First-principles data

At the PET-MAD-S 1.6 (machine-learned potential) level, Au2SnBi (space group #8) shows an incompressibility of 73 GPa. According to PET-OMat-S (machine-learned potential), Hf6CoTe2 (space group #189) has an incompressibility of 114 GPa. At the r2SCAN meta-GGA level, Cs3SeO4F (space group #140) shows an incompressibility of 26 GPa. According to MACE-MPA-0 (machine-learned potential), Ti5Te6Se2 (space group #12) has an incompressibility of 41 GPa. At the MACE-MPA-0 (machine-learned potential) level, NbTaW4CN5 (space group Pm) shows an incompressibility of 375 GPa. At the PET-OMAD-S (machine-learned potential) level, HfNbCPb (space group P-3m1) shows an incompressibility of 131 GPa. At the r2SCAN meta-GGA level, InAlSe2 (space group R-3m) shows an incompressibility of 52 GPa. According to DFT (PBEsol), BaZrHf2O7 (space group C2) has an incompressibility of 153 GPa.